According to r2SCAN, InSiP3 (Pnma) has a √⟨u²⟩ per Cartesian component for In at 298 K of 0.107 Å, a √⟨u²⟩ per Cartesian component for Si at 298 K of 0.081 Å and a √⟨u²⟩ per Cartesian component for P at 298 K of 0.082 Å.
According to r2SCAN, Tl2Zr3OF12 (R-3m, no. 166) has a √⟨u²⟩ per Cartesian component for Tl at 298 K of 0.162 Å, a √⟨u²⟩ per Cartesian component for Zr at 298 K of 0.072 Å, a √⟨u²⟩ per Cartesian component for O at 298 K of 0.084 Å and a √⟨u²⟩ per Cartesian component for F at 298 K of 0.109 Å.
According to r2SCAN+rVV10, sodium tetrachlorogallate (P2_12_12_1, no. 19) has a √⟨u²⟩ per Cartesian component for Na at 298 K of 0.209 Å, a √⟨u²⟩ per Cartesian component for Ga at 298 K of 0.145 Å and a √⟨u²⟩ per Cartesian component for Cl at 298 K of 0.170 Å.
At the r2SCAN+rVV10 level, RbTlSiS3 (C2/m, no. 12) shows a √⟨u²⟩ per Cartesian component for Rb at 298 K of 0.168 Å, a √⟨u²⟩ per Cartesian component for Tl at 298 K of 0.170 Å, a √⟨u²⟩ per Cartesian component for Si at 298 K of 0.125 Å and a √⟨u²⟩ per Cartesian component for S at 298 K of 0.155 Å.
According to r2SCAN, La2InGe2 (P4/mbm, no. 127) has a √⟨u²⟩ per Cartesian component for La at 298 K of 0.092 Å, a √⟨u²⟩ per Cartesian component for In at 298 K of 0.119 Å and a √⟨u²⟩ per Cartesian component for Ge at 298 K of 0.101 Å.
According to r2SCAN+U, FeIn(AsO4)2 (I-4m2) has a √⟨u²⟩ per Cartesian component for Fe at 298 K of 0.080 Å, a √⟨u²⟩ per Cartesian component for In at 298 K of 0.066 Å, a √⟨u²⟩ per Cartesian component for As at 298 K of 0.064 Å and a √⟨u²⟩ per Cartesian component for O at 298 K of 0.093 Å.
According to r2SCAN+rVV10, BaSiP2 (C2/c, no. 15) has a √⟨u²⟩ per Cartesian component for Ba at 298 K of 0.117 Å, a √⟨u²⟩ per Cartesian component for Si at 298 K of 0.085 Å and a √⟨u²⟩ per Cartesian component for P at 298 K of 0.101 Å.
According to r2SCAN, thallium iodate (R3m, no. 160) has a √⟨u²⟩ per Cartesian component for Tl at 298 K of 0.177 Å, a √⟨u²⟩ per Cartesian component for I at 298 K of 0.108 Å and a √⟨u²⟩ per Cartesian component for O at 298 K of 0.188 Å.
At the r2SCAN level, D022 HfGa3 (I4/mmm, no. 139) shows a √⟨u²⟩ per Cartesian component for Hf at 298 K of 0.062 Å and a √⟨u²⟩ per Cartesian component for Ga at 298 K of 0.092 Å.
At the r2SCAN level, filled beta-Mn-type Mo3Pd2N shows a √⟨u²⟩ per Cartesian component for Mo at 298 K of 0.057 Å, a √⟨u²⟩ per Cartesian component for Pd at 298 K of 0.061 Å and a √⟨u²⟩ per Cartesian component for N at 298 K of 0.066 Å.
According to r2SCAN, FePt2O6 (P-31m, no. 162) has a √⟨u²⟩ per Cartesian component for Fe at 298 K of 0.075 Å, a √⟨u²⟩ per Cartesian component for Pt at 298 K of 0.053 Å and a √⟨u²⟩ per Cartesian component for O at 298 K of 0.073 Å.
At the r2SCAN+U level, BaLaBiNiO6 (P1, no. 1) shows a √⟨u²⟩ per Cartesian component for Ba at 298 K of 0.078 Å, a √⟨u²⟩ per Cartesian component for La at 298 K of 0.085 Å, a √⟨u²⟩ per Cartesian component for Bi at 298 K of 0.060 Å, a √⟨u²⟩ per Cartesian component for Ni at 298 K of 0.070 Å and a √⟨u²⟩ per Cartesian component for O at 298 K of 0.095 Å.
At the r2SCAN+U level, AlCrO3 (R-3, no. 148) shows a √⟨u²⟩ per Cartesian component for Al at 298 K of 0.055 Å, a √⟨u²⟩ per Cartesian component for Cr at 298 K of 0.050 Å and a √⟨u²⟩ per Cartesian component for O at 298 K of 0.059 Å.
At the r2SCAN level, LaOTeSe2 (P4/nmm, no. 129) shows a √⟨u²⟩ per Cartesian component for La at 298 K of 0.086 Å, a √⟨u²⟩ per Cartesian component for O at 298 K of 0.092 Å, a √⟨u²⟩ per Cartesian component for Te at 298 K of 0.099 Å and a √⟨u²⟩ per Cartesian component for Se at 298 K of 0.109 Å.
According to r2SCAN, tetragonal yttrium oxide fluoride (P4/nmm, no. 129) has a √⟨u²⟩ per Cartesian component for Y at 298 K of 0.066 Å, a √⟨u²⟩ per Cartesian component for O at 298 K of 0.075 Å and a √⟨u²⟩ per Cartesian component for F at 298 K of 0.107 Å.
According to r2SCAN, KCu(CO3)F (Pmc2_1, no. 26) has a √⟨u²⟩ per Cartesian component for K at 298 K of 0.127 Å, a √⟨u²⟩ per Cartesian component for Cu at 298 K of 0.096 Å, a √⟨u²⟩ per Cartesian component for C at 298 K of 0.097 Å, a √⟨u²⟩ per Cartesian component for O at 298 K of 0.118 Å and a √⟨u²⟩ per Cartesian component for F at 298 K of 0.146 Å.